First-principles data

Compound & Space group & Case & Functional & Remark & Result \\
\hline
ScZrIn & I4mm, #107 & (100) face, d$_{slab}$ = 4.9 Å & vdW-DF2 & - & N(E) within ~0.2 eV of E$_F$ 1.466 states/eV per atom \\
CsKNaI3 & C2/m & - & DFT (PBEsol) & - & electron effective mass 0.31 m_e \\
Cu$_3$Al$_4$ & R$\bar{3}$m, #166 & (11$\bar{2}$0) face, d$_{slab}$ = 4.2 Å & optB88-vdW & doubtful: it includes the strain energy of another functional's geometry & surface energy σ 1.3 J/m² \\
SrCu$_{12}$ & C2/m, #12 & neutral V$_{Cu}$ (14-fold site), 26-atom simulation cell & DFT (r2SCAN) & - & average outward movement of the atoms coordinating the defect site -0.003 Å; largest atomic shift in the host crystal 0.191 Å \\
SrPd$_2$Sb & Pnma, #62 & (100) face, d$_{slab}$ = 3.9 Å & DFT (r2SCAN) & - & mean nearest-neighbour distance 2.719 Å; slab thickness between the outermost nuclei 2.538 Å; minimum interatomic distance 2.604 Å \\
Hf$_2$O & Pnnm, #58 & (010) face, d$_{slab}$ = 8.5 Å & LDA (VWN) & doubtful: it includes the strain energy of another functional's geometry & surface energy σ 2.8 J/m² \\
BaSi$_4$O$_9$ & P$\bar{6}$c2, #188 & Au$_{Si}$ (6-fold site), 1/8 substitution & PBE0 & doubtful & computed max. energy gap near E$_F$ 3.025 eV \\
Pt$_2$Pd$_4$B & Fddd, #70 & neutral V$_{Pt}$, 28-atom simulation cell & r2SCAN+SOC & - & N(E) within ~0.4 eV of E$_F$ 0.825 states/eV per atom \\
YCd$_2$BiO$_6$ & R3, #146 & neutral V$_{Bi}$, pure-element reservoirs, 40-atom supercell & BLYP & doubtful: it includes the strain energy of another functional's geometry & defect formation energy 10.1 eV \\
Sn$_2$PtS$_2$Se$_4$ & Cm, #8 & - & MACE-MPA-0+D3(BJ) (machine-learned potential) & - & bulk modulus 41 GPa \\
Ti$_2$GaC MAX phase & - & Sn$_{Ga}$, 1/8 substitution & r2SCAN+D3(BJ) & - & N(E) within ~0.4 eV of E$_F$ 0.334 states/eV per atom \\
MgHfPtZn & F$\bar{4}$3m, #216 & - & SCAN+rVV10 & - & computed VBM–CBM gap 0.0 eV \\